First-principles data

Calculations on the (001) surface of MoCo8 (I4/mmm) (5.2 Å film) with DFT-PBEsol yield a work function of 4.84 eV.
With DFT-PBEsol, we obtain for a neutral Zn vacancy defect in Sc$_{3}$Cu$_{2}$Zn$_{3}$ (P-62m, No. 189) (cell size N$_{atoms}$ = 24) an electronic DOS in a window of about ±0.4 eV centered on the Fermi energy of 0.795 states/eV per atom.